Simulation summary

| Formula | Space group | Case | Theory | Remark | Heat of formation [eV atom⁻¹] |
|---|---|---|---|---|---|
| Sn3MgO4 | Amm2 | - | DFT-LDA | - | -1.62 |
| Mg3Hg2Se5 | R3m | - | r2SCAN meta-GGA | - | -0.97 |
| Sc3RhCo2 | I4/mmm | I4/mmm-type order, 67% pairs of dissimilar atoms | DFT (PBEsol) | - | -0.57 |
| VWS3Se | P3m1 | - | LAK | doubtful: it includes the strain energy of another functional's geometry | -0.83 |